DFT results

MgCdZnO3 (space group P3m1), neutral Cd-on-Mg antisite, 24-atom cell, from the pure elements
functional: r2SCAN+rVV10
remark: doubtful: it includes the strain energy of another functional's geometry
E_form: 3.69 eV

Ti₄PtAl₇ (space group Pmmm, orthorhombic), neutral titanium monovacancy (V_{Ti}) (next to 10 Al and 2 Ti), 24-atom cell, from the pure elements
functional: RPBE
remark: doubtful: it includes the strain energy of another functional's geometry
E_form: 1.91 eV

MnS (space group R-3m), neutral Mn vacancy, 28-atom cell, Mn-rich
functional: PET-OMat-S (machine-learned potential)
E_form: -0.02 eV

HfTi₆N₇ (space group P1̄, triclinic), neutral titanium monovacancy (V_{Ti}) (site 2 of 3), 28-atom cell, from the pure elements
functional: MACE-MPA-0 (machine-learned potential)
E_form: 3.40 eV

CdCuSb (space group F4̄3m, cubic), neutral cadmium on the copper site (Cd_{Cu}), 24-atom cell, from the pure elements
functional: MACE-MPA-0 (machine-learned potential)
E_form: 0.53 eV

Laves phase CsBi2 (space group Fd-3m), neutral Bi interstitial, 24-atom cell, Cs-rich
functional: DFT (PBEsol)
remark: doubtful
E_form: 2.92 eV

SrPbGe₂O₆ (space group P4/mmm, tetragonal), neutral interstitial oxygen (Oᵢ), 30-atom cell, from the pure elements
functional: DFT (PBEsol)
E_form: 2.16 eV

YSc₂InN₄ (space group R3m, rhombohedral), neutral indium on the yttrium site (In_{Y}), 32-atom cell, from the pure elements
functional: DFT (PBEsol)
E_form: 3.83 eV

cubic strontium difluoride (space group Fm3̄m, cubic), neutral interstitial hydrogen (Hᵢ), 24-atom cell, F-rich
functional: DFT-LDA
remark: doubtful: it includes the strain energy of another functional's geometry
E_form: 2.23 eV

In₂GaSb₃ (space group P3m1, trigonal), neutral indium monovacancy (V_{In}) (site 1 of 2), 24-atom cell, from the pure elements
functional: r2SCAN meta-GGA
E_form: 2.66 eV

phenacite-type trigermanium tetranitride, neutral interstitial fluorine (Fᵢ), 28-atom cell, N-rich
functional: PBE+D3
remark: doubtful: it includes the strain energy of another functional's geometry
E_form: -0.76 eV

α-Rh₂As, neutral rhodium on the arsenic site (Rh_{As}), 24-atom cell, As-rich
functional: PET-OMat-S (machine-learned potential)
E_form: 4.32 eV

defect chalcopyrite CdGa2Se4 (space group I-4), neutral Ga-on-Cd antisite, under +3% of biaxial strain in the (001) plane, 35-atom cell, from the pure elements
functional: r2SCAN meta-GGA
remark: doubtful: it includes the strain energy of another functional's geometry
E_form: 1.34 eV

ordered PtS₀.₇₅Se₀.₇₅Te₀.₅ (space group Pm, monoclinic), neutral selenium monovacancy (V_{Se}) (site 2 of 3), 24-atom cell, from the pure elements
functional: SevenNet-l3i5 (machine-learned potential)
remark: doubtful: it includes the strain energy of another functional's geometry
E_form: 0.99 eV

calcium boride (space group Pm3̄m, cubic), neutral boron monovacancy (V_{B}), 56-atom cell, B-rich
functional: DFT (PBEsol)
E_form: 4.44 eV

ordered Ge₀.₁Si₀.₉ (space group Cm, monoclinic), neutral silicon monovacancy (V_{Si}) (site 8 of 9), 30-atom cell, Ge-rich
functional: AM05
remark: doubtful: it includes the strain energy of another functional's geometry
E_form: 3.66 eV